Calculated properties

| compound | space group | system | method | remark | result |
|---|---|---|---|---|---|
| (010) Ca5Ag surface | C2/m | thickness t = 7.7 Å | GGA-PBEsol | - | workfunction 2.79 eV |
| (101) Mn2FeAl3 surface | P4/mmm | thickness t = 5.4 Å | SevenNet-0 (machine-learned potential) | - | specific surface energy 1.88 J m-2 |
| Hf3S3Se2Te | - | two-dimensional structure | WC | doubtful | ionisation energy 5.18 eV |
| Ga3AlP3Sb | P3m1 | Ni substituting for Ga (site 2 of 6), 1 in 18 | r²SCAN | - | substitutional energy 0.13 eV |
| (100) K2CdSiTe4 surface | I-42m | thickness t = 8.5 Å | LDA | - | ionisation energy 5.54 eV |
| Ca3SiO | Imma | P substituting for Si, 1 in 8 | HSE06 | doubtful | substitutional energy -0.69 eV |
| ordered Hf0.2Ti0.8S2 | P-3m1 | neutral S vacancy defect (site 3 of 5), 45 atoms/cell | rVV10 | - | density of states within about 0.4 eV of the Fermi energy 0.382 states/eV per atom |
| Cd4Hg2S3Se3 | Pmm2 | neutral native Hg interstitial, 24 atoms/cell | r²SCAN | - | largest host-atom relaxation distance 2.099 angstrom |
| Ru3CuNiAl5 | Pm | - | LDA | doubtful: it includes the strain energy of another functional's geometry | heat of formation -0.64 eV atom⁻¹ |
| monoclinic In2Ge2O7 | - | Co replacing In, 1 of 6 replaced | r²SCAN | doubtful: the cell isn't fully relaxed | substitutional energy 2.46 eV |
| (110) MnRu2As surface | Fm-3m | thickness t = 4.2 Å | GGA-PBEsol | - | specific surface energy 1.83 J m-2 |
| Fe6Co5Ni | - | (10-10) film, about 10 Å thick ({211} on the underlying cubic axes), with Pt for the outermost Fe | HSE06 | - | density of states within about 0.2 eV of the Fermi energy 0.266 states/eV per atom; spin polarization near the Fermi level -8.03 %; largest local spin magnetic moment μ_spin 3.427 μB |
| CrNiF6 | R-3 | Cl replacing F, 1 of 24 replaced | HSE06 | doubtful | calculated width of the largest electronic gap close to EF 2.106 eV |
| (110) SnSeTe surface | C2/m | thickness t = 3.8 Å | GGA-PBEsol | - | EA 4.70 eV |
| CaTe3O8 | C2/c | - | LDA | doubtful: it includes the strain energy of another functional's geometry | heat of formation -1.82 eV atom⁻¹ |
| Mo3Co | Pm-3n | Fe replacing Co, 1 of 8 replaced | r²SCAN | - | density of states within about 0.4 eV of the Fermi energy 0.841 states/eV per atom; spin polarization near the Fermi level -15.06 %; total spin magnetic moment of the cell 17.01 μB; largest local spin magnetic moment μ_spin 2.583 μB |
| ZrS2 | - | V substituting for Zr in a sheet, 25% V | MS2 | - | total spin magnetic moment of the cell 1 μB; largest local spin magnetic moment μ_spin 1.136 μB |
| W3Rh5 | Amm2 | neutral Rh vacancy defect (site 2 of 3), 32 atoms/cell | HSE06 | - | density of states within about 0.4 eV of the Fermi energy 0.601 states/eV per atom |
| Cs2Ag2HfSe4 | C222 | Ti replacing Hf, 1 of 4 replaced | r²SCAN | - | substitutional energy 0.42 eV |
| Zr2Ti2CrN5 | R3m | neutral Zr vacancy defect (site 2 of 2), 40 atoms/cell | HSE06 | doubtful | total spin magnetic moment of the cell 11.07 μB |
| BeZnSi2P4 | I-4 | Bi replacing Zn, 1 of 5 replaced | MACE-MPA-0 (machine-learned potential) | - | substitutional energy 2.17 eV |
| FeSi-type PdAl | - | Si replacing Al, 1 of 16 replaced | r²SCAN | doubtful | substitutional energy 0.59 eV |
| TbAgCu4 | F-43m | Zn substituting for Ag, 1 in 4 | GGA-PBEsol | - | lattice constant a 7.016 angstrom; ⟨d⟩ from the doped site to its 16 NNs 2.931 angstrom; relative change in volume per atom -0.402 % |
| K2AuBr4 | P4/mmm | - | r²SCAN | - | volume 34.2 Å^3/atom |